Computed values

According to DFT (r2SCAN), TmIrSn (P-62m) has a ΔSC (no 4f moments) of 0.23 meV, a spread in the superconducting gap Δ (no 4f moments) of 170 %, a London penetration length excluding 4f moments of 68 nm, a superconducting ξ with 4f magnetism excluded of 230 nm, a phonon-enhanced Sommerfeld coefficient of 6.9 mJ/(K² mol of formula units) and a total density of states at EF (spin up + spin down) of 0.61 per eV per atom.
According to DFT (r2SCAN), Tb₄CoCd (#216) has a ΔSC (no 4f moments) of 0.097 meV, a London penetration length excluding 4f moments of 130 nm, a superconducting ξ with 4f magnetism excluded of 330 nm, a phonon-enhanced Sommerfeld coefficient of 14 mJ/(K² mol of formula units), a total density of states at EF (spin up + spin down) of 0.66 per eV per atom and an ωp of 1.9 eV.
According to DFT (r2SCAN), Er4Sb3 (I-43d) has a ΔSC (no 4f moments) of 0.18 meV, a spread in the superconducting gap Δ (no 4f moments) of 34 %, a London penetration length excluding 4f moments of 100 nm, a superconducting ξ with 4f magnetism excluded of 190 nm, a phonon-enhanced Sommerfeld coefficient of 24 mJ/(K² mol of formula units) and a total density of states at EF (spin up + spin down) of 0.93 per eV per atom.
At the DFT (r2SCAN) level, DyNiGe (Pnma) shows a ΔSC (no 4f moments) of 0.11 meV, a London penetration length excluding 4f moments of 66 nm, a superconducting ξ with 4f magnetism excluded of 530 nm, a phonon-enhanced Sommerfeld coefficient of 5.8 mJ/(K² mol of formula units), a total density of states at EF (spin up + spin down) of 0.56 per eV per atom and an ωp of 3.6 eV.
At the DFT (r2SCAN) level, SmCuCd (#189) shows a ΔSC (no 4f moments) of 0.12 meV, a London penetration length excluding 4f moments of 61 nm, a superconducting ξ with 4f magnetism excluded of 520 nm, a phonon-enhanced Sommerfeld coefficient of 7.5 mJ/(K² mol of formula units), a total density of states at EF (spin up + spin down) of 0.70 per eV per atom and an ωp of 4.0 eV.